First-principles data

| Compound | Space group | System | Theory | Remark | Result |
|---|---|---|---|---|---|
| Nb2Tc2C3 | C2/m | - | r2SCAN | - | net magnetization 0.0 Bohr magnetons per atom |
| rhombohedral Bi3SbTe6 | No. 160 | - | r2SCAN+D4 | - | bulk modulus K 27 GPa |
| rhombohedral DyLiSe2 | No. 166 | - | r2SCAN+rVV10 | 4f levels left out | computed E_gap 1.9 eV |
| (100)-oriented triclinic Al3Sr3N5 surface | No. 2 | - | r2SCAN | - | surface energy σ 1.0 J/m² |
| TiFeCo4Si2 | P4/mmm | (112) surface, slab: large | RPBE | - | E_ads(Cl) from RPBE -1.666 eV |
| (211)-oriented cubic Pd5AgS8 surface | No. 216 | - | r2SCAN | - | surface energy σ 0.7 J/m² |
| (131)-oriented monoclinic Zr5HfN6 surface | No. 12 | - | r2SCAN | on (131), with the saddle 0.53 eV below the gas | activation barrier E_a for dissociative adsorption of H2O(g) calculated with the r2SCAN functional 0.00 eV |
| (110)-oriented tetragonal Ti2Ca2SrO7 surface | No. 139 | - | r2SCAN | may be polar | surface energy σ 3.2 J/m² |